Crystal & System & Method & Remark & Result \\
\hline
low-cristobalite SiO₂ (101) facet terminated by single silanols at 4.9/nm² & C atom (in C9H27N3Sn; bonded to 3 H and N; one of 6 alike) of reacted Sn(iPr)(NMe2)3 (turned into C9H27N3Sn (with H2 from the slab, on O)), adsorbate coverage of 0.61 per nm² & HSE06 ΔSCF on r2SCAN+rVV10 geometries & not checked against measurements; other products may be lower & core-level C 1s binding-energy shift (relative to C bonded to 3 H and N in gaseous Sn(iPr)(NMe2)3) 0.88 eV \\
a-SiN:H with 20 at.% H (Si₄₄N₆₂H₂₆ model) & reaction Si-H + H2O → Si-OH + H2 of one molecule with one Si-H bond, at one 1.48 Å Si–H bond selected for a low product energy, attacked Si coordinated by 1 H and 3 N, leaving H by 1 Si & transition-state theory on r2SCAN+rVV10 & not checked against measurements; the glass is a bond-switching model; may be several orders of magnitude too high; no tunnelling or back reaction & common logarithm of the rate constant in s⁻¹ at T = 25 °C, given a molecule neighboring the bond -18.7; log10 of the rate in s⁻¹, normalized per bond, at the equilibrium gas loading for 1 bar and 25 °C -18.7 \\